Compound, Symmetry, Case, Functional, Remark, Result
ordered CdS0.6Te0.4, I-4m2, -0.75% uniaxial strain along [001], rev-vdW-DF2, -, energy difference ΔE with respect to the unstrained lattice 0.137 meV per atom; longitudinal stress in uniaxial tension (+) or compression (−) -0.151 GPa
Ta2O5, Cmmm, "+3.6% biaxial strain in the (100) plane, other dimensions held", SevenNet-0 (machine-learned potential), -, energy difference ΔE with respect to the unstrained lattice 57.64 meV per atom; direction-averaged in-plane stress σip (positive for tension) 16.57 GPa
K4Cu4SeS3, Imm2, -1.2% biaxial strain in the (010) plane, PET-OMAD-S+D3(BJ) (machine-learned potential), -, energy difference ΔE with respect to the unstrained lattice 3.095 meV per atom; direction-averaged in-plane stress σip (positive for tension) -2.079 GPa
Ga3NP2, I-4m2, "-3% uniaxial strain along [001], other dimensions held", r2SCAN, -, energy difference ΔE with respect to the unstrained lattice 7.835 meV per atom; longitudinal stress in uniaxial tension (+) or compression (−) -4.912 GPa
rock-salt MgSe, Fm-3m, +5.4% shear strain between [110] and [001], r2SCAN, -, energy difference ΔE with respect to the unstrained lattice 9.068 meV per atom; shear component of the stress tensor 2.647 GPa
A15 Nb3Ge, Pm-3n, +0.75% uniaxial strain along [110], HSE06, doubtful, energy difference ΔE with respect to the unstrained lattice -2.280 meV per atom
La2Zn2PSbO2, P4mm, -1.5% uniaxial strain along [100], r2SCAN, -, energy difference ΔE with respect to the unstrained lattice 2.060 meV per atom; longitudinal stress in uniaxial tension (+) or compression (−) -2.240 GPa
MgHg4STe4, Imm2, -1% uniaxial strain along [001], MACE-MPA-0 (machine-learned potential), -, energy difference ΔE with respect to the unstrained lattice 0.259 meV per atom; longitudinal stress in uniaxial tension (+) or compression (−) -0.239 GPa
CaAuSb, P63mc, +1.2% uniaxial strain along [1-100], PET-OMat-S (machine-learned potential), -, energy difference ΔE with respect to the unstrained lattice 0.783 meV per atom; longitudinal stress in uniaxial tension (+) or compression (−) 0.825 GPa
InGaAl3P5, Imm2, +1% biaxial strain in the (001) plane, MACE-MPA-0+D3(BJ) (machine-learned potential), -, energy difference ΔE with respect to the unstrained lattice 1.386 meV per atom; direction-averaged in-plane stress σip (positive for tension) 1.044 GPa
CaMg2Ag2, I4/mmm, +2% biaxial strain in the (100) plane, HSE06, "doubtful: the k-mesh, or the interpolation on it, may be too coarse", energy difference ΔE with respect to the unstrained lattice -0.046 meV per atom; direction-averaged in-plane stress σip (positive for tension) 0.345 GPa
zinc-blende ZnSe, F-43m, "+2% biaxial strain in the (110) plane, other dimensions held", Stillinger-Weber (force field), -, energy difference ΔE with respect to the unstrained lattice 8.346 meV per atom; direction-averaged in-plane stress σip (positive for tension) 2.938 GPa